crystal & symmetry & system & functional & remark & result \\
\hline
Hg₇TiMg₈ (114) surface & Pmm2 & - & r²SCAN & on the second side of (114), next to Ti & dissociative adsorption barrier of gas-phase H₂ (r2SCAN) 0.01 eV; Ea(H₂* dissociation, r2SCAN) 0.38 eV; transition-state energy ETS for dissociative adsorption of H₂ (r²SCAN) 0.01 eV \\
Ti₃Te₂O₁₂ & P321 & - & r²SCAN & - & E_f -2.17 eV per atom \\
Y3ScO6 & Ia-3 & - & HSE & - & calculated minimum direct band gap 5.37 eV \\
Sc3Ti3N5 & C2/m & (101) surface & r²SCAN & - & surface energy σ 1.50 J/m^2 \\
GdCeN₂ & R3̄m & isolated O impurity & r²SCAN & - & solution energy of O on the N site -6.54 eV; ΔH_sol(O on N site) at saturation 0.01 eV; ΔV per O-for-N substitution -0.1 Å^3 \\
La2WO6 & P212121 & - & r2SCAN+U & - & bulk modulus K 113 GPa \\
InCsS₂ & C2/c & Zn-on-In substitution & the study of a defect (r2SCAN, along one configuration coordinate) & - & width of the acceptor-related luminescence band at room temperature 0.58 eV; total Huang-Rhys (HR) factor of the defect centre 48.4 \\
IrMg & P6₃/mmc & - & r²SCAN & - & volume per atom 16.6 Å³/atom \\
Cu2Ga2TeSe3 & C2 & - & a fit to the RPA's screening (on r2SCAN's bands) & - & reciprocal screening length 1.21 Å⁻¹ \\
BeMn₁₆Ca₇As₁₆ & Cm & - & r²SCAN & - & maximum local magnetic moment 4.12 μB; saturation magnetic polarisation Js 0.00 T; energy advantage of parallel spin alignment over the best alternative arrangement -309 meV per magnetic atom \\
FeNi7N & P1 & - & r²SCAN & - & crystallographic density Dx 8.61 g/cm^3; signed distance to the hull of all other phases (positive above) 69 meV per atom; cohesive energy per atom 4.66 eV per atom; DOS(EF) 0.78 per eV per atom \\
SnAs & Pbam & - & r2SCAN+rVV10 & - & bulk modulus K 17 GPa \\